Calculated properties

With vdW-DF-C09, we obtain for Ta2TiNb3Pt2 [#5] (remark: doubtful: it includes the strain energy of another functional's geometry) an excess enthalpy over a mechanical mixture of R32 Ta3Nb3Pt2 and R32 Ti3Nb3Pt2 of -10.17 meV atom⁻¹.